DFT results

Within LAK on r²SCAN geometries, an In atom (bonded to 4 O; to 5 O without the defect; 3.97 Å from the defect) at interstitial H (charge -1; as H on metal; nearest metals In at 1.7 Å, Ga at 2.7 Å, Zn at 3.0 Å, Zn at 3.3 Å and Ga at 3.5 Å) in underdense amorphous InGaZnO4 of density 5.24 g/cm³ (remark: such values missed their lab check, which had only other elements; a learned potential made the glass; usually not the lowest form at this charge) is found to have a quadrupole coupling constant C_Q of ¹¹⁵In of -157 MHz.
the gas-phase oxidative addition Ru(dmbd)(CO)2 + SiH2Cl2 → RuH(SiHCl2)(dmbd)(CO)2 (dmbd: 2,3-dimethylbutadiene) was studied in ωB97X-D3(BJ) (remark: the bond is only partly broken in the product), where its Hirshfeld charge of the ruthenium atom in the product equals 0.25 e.
Within r²SCAN+rVV10//rev-vdW-DF2, BCl2 adsorbed on the Mo(110) surface (remark: the same calculation in rev-vdW-DF2 missed its lab check; some starts fell apart, so it may be short-lived) is found to have a formation energy referenced to gas-phase HCl, BH3 and H2 of -3.57 eV.
Within vdW-DF2, CH3F on an otherwise clean Co(0001) surface (non-dissociative adsorption, θ = 1.19 nm⁻²) (remark: the same calculation in r2SCAN+rVV10 missed its lab check) is found to have an adsorption energy (negative if bound) of -0.21 eV.
Within transition-state theory on optB88-vdW//r²SCAN+rVV10, MoO2Cl2 adsorbed on a full inhibitor layer of trimethoxy(propyl)silane (bound by Si(nPr)(OMe)3 → SiC6H15O3* + ½ H2; 1.9 per nm²) on bare Ru(0001) slab (simulation cell cross-section 1.57 nm²) (remark: not checked against measurements; it binds more strongly between the inhibitors; the adsorbed precursor is ionized, so this holds only at about one per cell; with estimated vibrations) is found to have an Ea(molecular desorption, 400 °C) in the Arrhenius rate law of 0.87 eV, a log10[k_des,mol (s⁻¹)] at 250 °C of 8.0, a log10[k_des,mol (s⁻¹)] at 400 °C of 9.9 and a log10[k_des,mol (s⁻¹)] at 550 °C of 11.1.
An O atom (bonded to 1 In and 3 Zn; 2.53 Å from the defect) (the lower in coupling of 2 such) at interstitial H (charge -1; as H on metal; nearest metals In at 1.9 Å, Zn at 1.9 Å, Zn at 2.4 Å, In at 2.5 Å and Ga at 3.2 Å) in In-Ga-Zn oxide (amorphous, 5:1:6 metal atomic ratio) was studied in HSE06 on r²SCAN geometries (remark: such values missed their lab check; a learned potential made the glass; usually not the lowest form at this charge), where its NQCC C_Q for ¹⁷O equals -3.17 MHz.
Cd segregated at the Σ9 (221)[1-10] symmetric tilt grain boundary in fcc Al (solute on the Al site 1.8 Å away from the interface plane, boundary area of 0.96 nm² per solute atom) was studied in r²SCAN (remark: this method missed its lab check), where its dopant or impurity segregation energy, bulk Al substitutional site as zero (negative if trapped) equals -0.22 eV.
Hf-alloyed SrTiO3 perovskite with 1 Hf on the Ti sublattice per 4 formula units ((001) film with in-plane lattice fixed to that of SrRuO3, P1 symmetry, a ≤ b in pseudocubic axes, single domain, fixed strain, 0 K) was studied in GGA-PBEsol (remark: the same calculation in r2SCAN+rVV10 missed its lab check; functionals give different space groups; for one orientation of the dopants; the cell is polar, so this may be a frozen ferroelectric's response; omits the quantum motion that keeps real SrTiO3 non-polar), where its orientationally averaged static dielectric constant equals 414, its static dielectric constant perpendicular to the film equals 43.7, its a-axis static dielectric constant equals 580, its total (electronic + ionic) dielectric constant along b equals 620 and its εc(0) equals 43.7.
Within GGA-PBEsol, random vacancies on the Ta sublattice of TaN (Fm-3m) (24% of Ta sites, equivalent to 12.0 per 100 total lattice sites) (remark: the perfect host distorts too) is found to have a typical nearest-neighbor distance d(Ta–Ta) of 2.91 angstrom, a typical nearest-neighbor distance from Ta to N of 2.04 angstrom and a typical nearest-neighbor distance d(N–N) of 2.91 angstrom.
The reaction SiH3CH3(g) → SiH2CH3* + H* (dissociative adsorption; SiH2CH3 goes to the Ge atom and H to the Si atom) at the two atoms of one dimer (bare Si and bare Ge) on clean Si0.75Ge0.25(001)-2×1, strained to the lattice of Si (−1.0%) (2.36 nm² cell) was studied in transition-state theory on HSE06-D3(BJ)//r²SCAN+rVV10 (remark: r2SCAN+rVV10 missed its lab check on barriers; one random arrangement of the alloy), where its base-10 logarithm of the rate constant (s⁻¹) at 800 °C, with the adsorbed state as the initial state equals 10.0 and its base-10 logarithm of the rate constant (s⁻¹) at 1000 °C, with the adsorbed state as the initial state equals 10.4.
Within RPBE//rev-vdW-DF2, the reaction Mo(NH)F* + H* → Mo(NH)* + HF* on Mo/N-terminated β-Mo2N(001) (remark: the barrier may be far too high, as the path may not begin at the reactant's lowest pose) is found to have an activation barrier from reactants adsorbed at infinite separation of 2.47 eV.
Within r²SCAN, H bound to the Ni vacancy in Ni3Al (Pm-3m) (hydrogen uptake from gaseous H2 at a site bordered by 5 Ni, counting the cost of creating the vacancy by moving one Ni to its elemental phase) (remark: not checked against measurements; run without spin, though r2SCAN would give the crystal moments) is found to have an energy of solution ΔE_sol (ZPE not included) of 0.94 eV and a heat of solution with zero-point correction of 0.97 eV.
Within HSE, calcium incorporated on the indium sublattice (Ca_In) in zinc-blende InP (remark: may be too deep; not checked against measurements) is found to have an ε(0/−) − Ev of 0.12 eV and an Ec − ε(0/−) of 1.29 eV.
the gas-phase dissociative ionization e⁻ + SnOI → SnI + O⁺ + 2 e⁻ was studied in PBE0-D3(BJ)//ωB97X-D3(BJ) (remark: not checked against measurements), where its 0 K thermochemical threshold energy equals 17.15 eV.
The reaction EtSH → SEt* + H* (by S-H scission, opening one of the surface's Si-N bonds; EtSH = ethanethiol) on a-Si3N4 surface bearing 4.3 NH2 groups and 4.3 NH groups per nm² (simulation cell cross-section 1.16 nm²) was studied in optB88-vdW//r²SCAN+rVV10 (remark: r2SCAN+rVV10 missed its lab check on barriers; its edge-sharing tetrahedra may be unusually reactive; one patch of a glass that a learned potential made; the slab has a lower form), where its activation barrier from the adsorbed state equals 0.76 eV and its apparent barrier (transition state vs. separated reactants) equals 0.02 eV.
Within scalar-relativistic r²SCAN, an isolated pair of neutral Na and K atoms (lowest electronic state found) is found to have a HOMO eigenvalue at an interatomic distance of 1.5 Å of -3.31 eV, a HOMO eigenvalue at an interatomic distance of 1.6 Å of -3.28 eV, a HOMO eigenvalue at an interatomic distance of 1.8 Å of -3.22 eV, a HOMO eigenvalue at an interatomic distance of 2 Å of -3.18 eV, a HOMO eigenvalue at an interatomic distance of 2.2 Å of -3.12 eV and a HOMO eigenvalue at an interatomic distance of 2.4 Å of -3.07 eV.
The fluorine-vacancy pair (F_O–V_O) in m-HfO2 (first O site 4-coordinate by Hf, mean 2.20 Å, second O site 3-coordinate by Hf, mean 2.08 Å, spin-only moments 0 μB (charge -1) and 1 μB (charge -2)) was studied in HSE (remark: a lower electronic state was found; such barriers missed their lab check, and real ones can be far lower), where its classical barrier to electron trapping by the defect in charge state -1, from configuration-coordinate curves equals 0.13 eV.
Within HSE06-D3(BJ)//r²SCAN+rVV10 with a CCSD(T) cluster correction, the etch step (*O)2Si(CH3)2 + HF(g) + NH3(g) → (*O)2SiF(CH3) + CH4(g) + NH3(g) (HF replacing CH3, with NH3 as the proton's relay) on a-SiO2 surface at a coverage of 4.1 Si-CH3 nm⁻² (Si site with initial bond lengths Si-O 1.64, 1.65 Å and Si-C 1.84, 1.85 Å, breaking the 1.84 Å bond, 1.45 nm² cell) (remark: not checked against measurements; may include the release of crowding strain; one patch of a glass that a learned potential made; one site of one small amorphous model) is found to have a reaction energy ΔEr (free reactants → free products) of -1.94 eV and a reaction energy from separated reactants to adsorbed products of -2.35 eV.
An F atom (bonded to P; one of 12 alike) of gaseous tetrakis(trifluorophosphine)nickel (Ni(PF3)4) (molecule in isolation) was studied in RPBE ΔSCF on r²SCAN+rVV10 geometries (remark: its lab check passed, but lacked some of these elements), where its F 1s binding energy (referenced to the vacuum level, calibrated to one measured line) equals 693.64 eV and its F 1s BE shift (reference: F attached to H in HF vapor) equals -0.67 eV.
Within CCSD(T)//ωB97X-D3(BJ), the Zr(OH)2⁺ + F + 2e⁻ channel in electron ionization of gaseous ZrF(OH)2 (remark: not checked against measurements) is found to have a 0 K thermochemical threshold energy of 13.16 eV.
One N2 molecule in OSG (SiCOH) with one methyl group per three Si atoms (modeled as Si30C10O55H30) (TS geometry at one supercell's bottleneck, centred 1.79 Å from the nearest atom of the empty host, with a closest N–H contact of 2.48 Å) was studied in r²SCAN+rVV10 (remark: the glass is a bond-switching model; what the saddle joins is unconfirmed; the top is approximate, as no saddle converged), where its molecular Bader charge equals -0.01 e, its bond distance within the molecule equals 1.112 angstrom, its displacement of the most displaced atom of the amorphous host equals 1.57 angstrom and its glass strain energy equals 0.11 eV.
the gas-phase dissociative electron attachment e⁻ + nBuSH → nPr⁻ + CH2SH (parent molecule: 1-butanethiol) was studied in B2GP-PLYP-D3(BJ)//ωB97X-D3(BJ) (remark: not checked against measurements), where its 0 K thermochemical threshold energy equals 3.54 eV.
Within r²SCAN, Ga2O3 (C2/m) (prototype: β-Ga2O3, cell: b < c < a, beta = 104°, compression ∥ [100], other σij = 0) (remark: on a k-mesh that may miss the band edges) is found to have a theoretical Eg under 8.8% compression of 3.16 eV, a theoretical Eg under 10% compression of 3.16 eV and a theoretical Eg under 12% compression of 3.13 eV.
Within ωB97M-V//ωB97X-D3(BJ), the gas-phase dissociation Si(tBu)Cl3⁻ → SiCl3⁻ + tBu (remark: not checked against measurements) is found to have a dissociation energy at 0 K of 0.89 eV.
La in place of Zr paired with a vacancy of O at the 180° domain wall on (010) in polar orthorhombic (Pca21) ZrO2 (with the tetragonal pattern reversed and the polar layers in register, which is locally Pbca, charge +1, defect at (0, 0, 0) and (-0.25, -0.25, 0.25) of the non-polar parent's cell, 3-fold O site, one defect per 54 Å² of wall, wall moving with oxygen crossing the cation plane) was studied in r²SCAN+rVV10 (remark: not checked against measurements), where its domain-wall propagation barrier in the absence of the defect, at equal wall area equals 0.656 eV.
the decomposition of surface-bound CH3NHC to surface-bound CH3NC and hydrogen adatom on Ir(111) was studied in r²SCAN+rVV10//rev-vdW-DF2 (remark: the same calculation in rev-vdW-DF2 missed its lab check), where its activation energy from the adsorbed reactant equals 1.29 eV.
The reaction SiH2Br2(g) → SiH2Br* + Br* (dissociative adsorption) at the two atoms of one dimer (bare Si and bare Si) on (001)-oriented Si with an otherwise H-saturated 2×1 surface reconstruction (slab area 2.36 nm² per cell) was studied in RPBE//r²SCAN+rVV10 (remark: not checked against measurements), where its E_ads before reaction (negative = bound) equals 0.04 eV and its E_rxn of the product vs. separated reactants equals -1.75 eV.
Within ωB97M-V/SMD//B3LYP-D4 with 12 explicit outer waters, [Cd(C2H3N3)(H2O)5]2+ in water (octahedral, singlet, ligand bound by 1 ring N, protonated at ring N; ligand, in any protonation state: 1,2,4-triazole) is found to have a net IAO charge on the outer-sphere waters of 0.54 e.
Within DD-PBE0 on HSE06 geometries, a vacancy of Al in wurtzite AlN (P63mc) (charge 0, spin 3/2, about C3v symmetry, nucleus: Al with 4 N at 1.86 to 1.89 Å, 1.86 Å from the atom with the most spin, mean of 6 alike) is found to have an aluminum-27 nuclear quadrupole coupling eQV_zz/h of -2.69 MHz and a net unpaired spin inside the atomic Voronoi polyhedron of -0.001 electrons.
Within RPBE//rev-vdW-DF2, the reaction CH3NH* → CH3* + NH* on Si-terminated MnP-type RhSi(011) (axes b < a < c) is found to have an activation energy from the adsorbed reactant of 2.97 eV.
The reaction BH3(g) → BH2* + H* (dissociative adsorption) at the two atoms of one dimer (bare Ge and bare Ge) on otherwise H-covered Ge(001)-2×1 (2.56 nm² cell) was studied in HSE06-D3(BJ)//r²SCAN+rVV10 with a ωB97M-V cluster correction (remark: r2SCAN+rVV10 missed its lab check on barriers), where its activation energy from the adsorbed state equals 0.02 eV and its apparent activation energy (TS relative to the separated reactants) equals -1.37 eV.
The reaction [C4H9S]* + MoO2Cl2 → Cl* + [C4H9S]MoO2Cl at a full inhibitor layer of butanethiol (bound by BuSH + OH* → C4H9S* + H2O; 3.1 per nm²) on amorphous Ta2O5 with 4.7 OH per 100 Å² of surface (supercell area 1.27 nm², p_gas = 10 Pa) was studied in transition-state theory on rev-vdW-DF2//r²SCAN+rVV10 (remark: not checked against measurements; one patch of a glass that a learned potential made; the slab has a lower form; with estimated vibrations), where its Ea,des of the gaseous product at 400 °C (Arrhenius) equals 1.02 eV and its log10(k_des/s⁻¹) of the gaseous product at 400 °C equals 12.8.